First-principles data

We ran DFT (PBEsol) on Co4B3 (C2/c) (-3% uniaxial strain along [010]) and found that its lattice constant a is 6.314 Å, its lattice constant b is 4.699 Å, its lattice constant c is 7.658 Å, its density is 8.012 g/cm³, its mean distance to the nearest neighbour is 1.943 Å and its shortest distance from B to its first shell of neighbours is 1.857 Å.
We ran DFT (PBEsol) on Ge4Ni2PdPt (Pm, monoclinic) and found that its lattice constant a is 5.519 Å, its lattice constant b is 3.566 Å, its lattice constant c is 5.962 Å, its density is 10.04 g/cm³, its mean distance to the nearest neighbour is 2.412 Å and its β of the conventional cell is 90.02 °.
We ran DFT (PBE) on ordered Mg0.875Zn0.125O (P2/m, monoclinic) (at p = 4.5 GPa) and found that its lattice constant a is 5.167 Å, its lattice constant b is 2.985 Å, its lattice constant c is 9.895 Å, its density is 4.017 g/cm³, its mean distance to the nearest neighbour is 2.101 Å and its shortest distance from Mg to its first shell of neighbours is 2.089 Å.
We ran PBE+D3(BJ) on ordered W0.5Mo0.5Te2 (P2_1/m, monoclinic) and found that its lattice constant a is 6.297 Å, its lattice constant b is 3.484 Å, its lattice constant c is 13.41 Å, its density is 8.938 g/cm³, its mean distance to the nearest neighbour is 2.737 Å and its β of the conventional cell is 93.51 °.
When Al2PAs (R3m) is calculated with DFT (PBEsol), the lattice constant a is 3.941 Å, the lattice constant c is 19.32 Å, the density is 3.064 g/cm³, the mean distance to the nearest neighbour is 2.393 Å, the shortest distance from Al to its first shell of neighbours is 2.371 Å and the longest distance from Al to its first shell of neighbours is 2.456 Å.
When N2TaV (P-6m2, hexagonal) (at p = 6 GPa) is calculated with DFT (r2SCAN), the lattice constant a is 2.840 Å, the lattice constant c is 5.499 Å, the density is 11.24 g/cm³ and the mean distance to the nearest neighbour is 2.115 Å.
When ordered SnGe0.5Si1.5N4 (Pm, monoclinic) (-1% (010) biaxial strain) is calculated with DFT (PBE), the lattice constant a is 7.993 Å, the lattice constant b is 3.128 Å, the lattice constant c is 7.997 Å, the density is 4.764 g/cm³, the mean distance to the nearest neighbour is 1.794 Å and the shortest distance from N to its first shell of neighbours is 1.709 Å.
When 24R-CSi (at p = 8 GPa) is calculated with DFT (PBE), the lattice constant a is 3.059 Å, the lattice constant c is 60.02 Å, the density is 3.285 g/cm³, the mean distance to the nearest neighbour is 1.873 Å, the shortest distance from Si to its first shell of neighbours is 1.872 Å and the longest distance from Si to its first shell of neighbours is 1.880 Å. In experiments on CSi (21R, R3m) at ambient pressure, a = 3.08, c = 52.89 Å. In experiments on CSi (α, P63mc) at ambient pressure, the density is 3.2 g/cm³ (ceramic, sintered).
When WMoS4 (R3m) (+1.5% uniaxial strain along [1-100]) is calculated with PBE+D3(BJ), the lattice constant a is 3.188 Å, the lattice constant c is 35.96 Å, the density is 6.483 g/cm³, the mean distance to the nearest neighbour is 2.403 Å, the shortest distance from Mo to its first shell of neighbours is 2.399 Å and the longest distance from Mo to its first shell of neighbours is 2.412 Å.
When O3W (Cmcm, orthorhombic) is calculated with DFT (PBE), the lattice constant a is 5.512 Å, the lattice constant b is 5.538 Å, the lattice constant c is 7.537 Å, the density is 6.693 g/cm³ and the longest distance from O to its first shell of neighbours is 1.911 Å. Measurements on O3W (monoclinic, P21/c) find a density of 7.2 g/cm³.
When MnCo2Pd (P4mm) is calculated with DFT (PBE), the lattice constant a is 2.746 Å, the lattice constant c is 6.822 Å, the density is 9.012 g/cm³ and the mean distance to the nearest neighbour is 2.507 Å.
We ran DFT (PBEsol) on ordered Ga1.5Al0.5O3 (Cm, monoclinic) and found that its lattice constant a is 12.20 Å, its lattice constant b is 3.025 Å, its lattice constant c is 5.768 Å, its density is 5.333 g/cm³, its mean distance to the nearest neighbour is 1.836 Å and its β of the conventional cell is 103.6 °.
When ordered MoSe1.5Te0.5 (P3m1, trigonal) (uniaxial strain ε = -0.5% along [11-20]) is calculated with PBE+D3(BJ), the lattice constant a is 3.330 Å, the lattice constant c is 12.97 Å, the density is 7.439 g/cm³, the mean distance to the nearest neighbour is 2.560 Å, the shortest distance from Se to its first shell of neighbours is 2.525 Å and the longest distance from Se to its first shell of neighbours is 2.541 Å.
When AlCNbTi (P-3m1, trigonal) (uniaxial strain ε = -1.5% along [0001]) is calculated with DFT (r2SCAN), the lattice constant a is 3.084 Å, the lattice constant c is 27.34 Å, the density is 5.302 g/cm³, the mean distance to the nearest neighbour is 2.315 Å, the shortest distance from C to its first shell of neighbours is 2.102 Å and the longest distance from C to its first shell of neighbours is 2.195 Å.
When Heusler InMnNi2 is calculated with DFT (PBE), the lattice constant a is 6.063 Å, the density is 8.559 g/cm³ and the mean distance to the nearest neighbour is 2.625 Å. In the lab, it shows a = 6.068 Å (L2_1).
We ran DFT (r2SCAN) on SnGe5N8 (Pm) (-1.2% biaxial strain in the (001) plane) and found that its lattice constant a is 8.022 Å, its lattice constant b is 3.101 Å, its lattice constant c is 8.234 Å, its density is 5.488 g/cm³, its mean distance to the nearest neighbour is 1.843 Å and its shortest distance from Sn to its first shell of neighbours is 1.961 Å.
We ran DFT (PBEsol) on GeN2OSi (P2_1, monoclinic) (+1.2% (001) biaxial strain) and found that its lattice constant a is 5.436 Å, its lattice constant b is 5.049 Å, its lattice constant c is 5.365 Å, its density is 3.664 g/cm³, its mean distance to the nearest neighbour is 1.703 Å and its shortest distance from Ge to its first shell of neighbours is 1.770 Å.
When H3NaNbO (P-1, triclinic) is calculated with DFT (PBE), the lattice constant a is 4.869 Å, the lattice constant b is 5.147 Å, the lattice constant c is 5.886 Å, the density is 3.129 g/cm³ and the mean distance to the nearest neighbour is 1.962 Å.
When BrCsI2Pb (P4/mmm, tetragonal) (at p = 1 GPa) is calculated with DFT (PBEsol), the lattice constant a is 6.176 Å, the lattice constant c is 5.749 Å, the density is 5.102 g/cm³, the mean distance to the nearest neighbour is 3.229 Å, the shortest distance from Pb to its first shell of neighbours is 2.875 Å and the longest distance from Pb to its first shell of neighbours is 3.088 Å.
We ran DFT (PBE) on Ag9AuIn2 (Cmmm, orthorhombic) (+2.4% (001) biaxial strain) and found that its lattice constant a is 6.084 Å, its lattice constant b is 18.27 Å, its lattice constant c is 4.039 Å, its density is 10.34 g/cm³, its mean distance to the nearest neighbour is 2.940 Å and its shortest distance from Au to its first shell of neighbours is 2.918 Å.
When In4S3Se3 (P2/m) (+3% biaxial strain in the (001) plane) is calculated with r2SCAN+D3(BJ), the lattice constant a is 6.908 Å, the lattice constant b is 3.994 Å, the lattice constant c is 9.121 Å, the density is 5.229 g/cm³, the mean distance to the nearest neighbour is 2.645 Å and the shortest distance from In to its first shell of neighbours is 2.553 Å.
We ran DFT (PBEsol) on CuIn2LiSe4 (I-4, tetragonal) (-0.5% (001) biaxial strain) and found that its lattice constant a is 5.801 Å, its lattice constant c is 11.79 Å, its density is 5.155 g/cm³, its mean distance to the nearest neighbour is 2.464 Å, its shortest distance from In to its first shell of neighbours is 2.600 Å and its longest distance from In to its first shell of neighbours is 2.604 Å.
When AlAs2Ga2Sb (Cm, monoclinic) is calculated with DFT (PBE), the lattice constant a is 15.51 Å, the lattice constant b is 4.170 Å, the lattice constant c is 9.935 Å, the density is 4.708 g/cm³, the mean distance to the nearest neighbour is 2.523 Å and the β of the conventional cell is 105.9 °.
We ran DFT (PBE) on ordered Zr0.25Ti0.75O2 (Cmmm, orthorhombic) and found that its lattice constant a is 6.629 Å, its lattice constant b is 6.688 Å, its lattice constant c is 6.101 Å, its density is 4.455 g/cm³, its mean distance to the nearest neighbour is 1.978 Å and its shortest distance from Zr to its first shell of neighbours is 2.090 Å.